Calculated properties

CsCuS in Cmcm
functional: DFT (r2SCAN)
CBM effective mass: 0.38 mₑ

ordered ZnSe0.25Te0.75 in Amm2
functional: DFT-PBEsol
CBM effective mass: 0.09 mₑ

TiSi2C3 in P3m1
functional: DFT (r2SCAN)
remark: doubtful
CBM effective mass: 0.79 mₑ

MgPb3S2Se2 in R3m
functional: r2SCAN+SOC
remark: doubtful: the gap is so narrow that the bands may be inverted
CBM effective mass: 0.30 mₑ

ordered Mg0.5Hg0.5S in P-4m2
functional: DFT (LDA)
CBM effective mass: 0.15 mₑ

Zn2Be2Te3S in Cm
functional: DFT (r2SCAN)
CBM effective mass: 0.26 mₑ

SnBe2SiP4 in I-4
functional: DFT (r2SCAN)
CBM effective mass: 0.33 mₑ

NH4At in Imm2
functional: PBEsol+D3
CBM effective mass: 0.25 mₑ

Ga4Ba2SeS3Te4 in Pm
functional: PBEsol+D3(BJ)
CBM effective mass: 0.40 mₑ

Ga2AlInS6 in Cm
functional: DFT-PBEsol
CBM effective mass: 0.17 mₑ

Sr2CP2ClBr in Cm
functional: DFT-PBEsol
remark: doubtful
CBM effective mass: 2.81 mₑ

Sc2SSe2 in Immm
functional: DFT (LDA)
remark: doubtful: the gap is so narrow that the bands may be inverted
CBM effective mass: 0.41 mₑ

PbCaAgLiBr6 in R3
functional: DFT-PBEsol
CBM effective mass: 0.79 mₑ

Zn3SSeTe in Cm
functional: DFT (r2SCAN)
CBM effective mass: 0.14 mₑ

InMg2SbN4 in Pmn2_1
functional: DFT (LDA)
CBM effective mass: 0.15 mₑ

HHgOF in Pnma
functional: DFT-PBEsol
CBM effective mass: 0.45 mₑ